PBEsol run on Ru8Nb (I4/mmm, #139) finished: mean density of states in a window of roughly ±0.2 eV centred on E_F = 1.097 states/eV per atom